Simulation summary

Task: estimate the r²SCAN result for LaMg2Au2Sn2 [R-3m].
Answer: distance between the nearest magnesium and gold atoms 2.77 Å, distance between the nearest gold and tin atoms 2.81 Å and distance between the nearest lanthanum and tin atoms 3.28 Å

Task: estimate the r²SCAN result for the 121Sb Mössbauer spectrum of ScZrNi2Sb2 [No. 122].
Answer: δ(Sb) relative to InSb 2.64 mm/s, quadrupole coupling eQV_zz at the Sb site 0.29 mm/s, Sb-site Vzz -0.67 ×10²¹ V/m² and asymmetry parameter of the electric field gradient at Sb 0.40

Q: What does r²SCAN give for TiTaMoGa [No. 99]?
A: The density of states at the Fermi level is 0.36 per eV per atom.

Q: What does r²SCAN give for SrCu2AgSb2 [No. 164]?
A: The average net Bader charge per Sr atom is 1.39 e, the average net Bader charge per Cu atom is 0.03 e, the average net Bader charge per Ag atom is 0.01 e and the average net Bader charge per Sb atom is -0.72 e.